Calculated properties

r²SCAN gives tetragonal Cu2AgSbSe4 (space group I-42m) an electronic DOS in a window of about ±0.2 eV centered on the Fermi energy of 0.096 states/eV per atom, a GH of 18.66 GPa, an E_Hill of 50.71 GPa, a c11 of 75.23 GPa, a c12 of 53.07 GPa and a c13 of 51.90 GPa.